With HSE06 hybrid DFT, we obtain for a Si atom (bonded to 4 O at 1.60 to 1.64 Å; 5.2 Å from the defect's centre; 3.5 Å into the amorphous SiO2 from the interface) at interstitial H (charge +1; at the interface) in a stack of nitrided SiO2 on 4H-SiC(11-20) (remark: one small model of the interface) an IAO partial charge on Si in the ground state of 1.86 e.
With HSE06 hybrid DFT, we obtain for a Si atom (bonded to 1 H at 1.48 Å and 3 Si at 2.31 to 2.33 Å; bonded to the added H; 2.1 Å into the Si from the interface) at a Si vacancy with added 3 H (charge 0; spin moment 1 μB; 3.3 Å into the Si from the interface) in a stack of (001)Si/SiO2 structure (model no. 3) (remark: one small model of the interface) an IAO partial charge on Si in the ground state of -0.01 e.